First-principles data

MnSe2 in Cmce by r2SCAN+rVV10 → spontaneous magnetization 0.55 T, spin polarisation P(EF) 83 %; vs observed: MnSe2 (P-3m1): saturation moment per atom = 1.3 μB (monolayer, film, approximate, MBE-grown on GaSe-seeded GaAs)
Nb6VAl in Cmmm by DFT (r2SCAN) → spontaneous magnetization 0.11 T, spin polarisation P(EF) -18 %
tetragonal YTi₂Co₃ in P4/mmm by DFT (r2SCAN) → spontaneous magnetization 0.28 T, spin polarisation P(EF) 52 %
monoclinic Ca₂Al₃Si₃O₁₃ in P2₁/m by DFT (r2SCAN) → spontaneous magnetization 0.052 T
RbNpS2 in P63/mmc by r2SCAN+rVV10 → spontaneous magnetization 0.41 T
orthorhombic CsZnNpS₃ in Cmcm by r2SCAN+rVV10 → spontaneous magnetization 0.28 T
monoclinic Na₃ScNp₂Se₆ in C2/m by r2SCAN+rVV10 → spontaneous magnetization 0.31 T
rhombohedral MnHf₄(PO₄)₆ in R-3 by r2SCAN+U → spontaneous magnetization 0.12 T
tetragonal AgAu₂O₄ in I4₁/a by DFT (r2SCAN) → spontaneous magnetization 0.13 T
KEuPd2F8 in I422 by DFT (r2SCAN) → spontaneous magnetization 0.39 T, spin polarisation P(EF) 99 %
orthorhombic Y₆CoS₄ in Cmcm by DFT (r2SCAN) → spontaneous magnetization 0.054 T, spin polarisation P(EF) 3 %
rhombohedral Na₄In₃RuO₈ in R-3m by DFT (r2SCAN) → spontaneous magnetization 0.061 T
hexagonal LaRu₃Ga₂ in P6/mmm by DFT (r2SCAN) → spontaneous magnetization 0.26 T, spin polarisation P(EF) -19 %
rhombohedral K₄PaNp₃O₁₂ in R-3 by r2SCAN+U → spontaneous magnetization 0.22 T
HfTi4Se8 in R-3m by DFT (r2SCAN) → spontaneous magnetization 0.045 T, spin polarisation P(EF) 13 %
orthorhombic Ce₅Ir₄ in Pnma by DFT (r2SCAN) → spontaneous magnetization 0.19 T, spin polarisation P(EF) 49 %
orthorhombic WMnB in Pnma by DFT (r2SCAN) → spontaneous magnetization 0.70 T, spin polarisation P(EF) 12 %
monoclinic Tl₃Mn₂ZrTe₆ in C2/m by r2SCAN+rVV10 → spontaneous magnetization 0.30 T, spin polarisation P(EF) 82 %
Fe4Pd5 in I4/mmm by DFT (r2SCAN) → spontaneous magnetization 1.34 T, spin polarisation P(EF) -72 %
RbNaPaBr6 in P-31c by r2SCAN+rVV10 → spontaneous magnetization 0.034 T
Eu2Rh5B4 in Fmmm by DFT (r2SCAN) → spontaneous magnetization 1.01 T, spin polarisation P(EF) 72 %
orthorhombic CeGdS₃ in Pnma by DFT (r2SCAN) → spontaneous magnetization 0.10 T
orthorhombic CeSI in Pbca by r2SCAN+rVV10 → spontaneous magnetization 0.13 T
tetragonal Cs₄Np₃O₁₀ in I4/mmm by DFT (r2SCAN) → spontaneous magnetization 0.19 T, spin polarisation P(EF) 100 %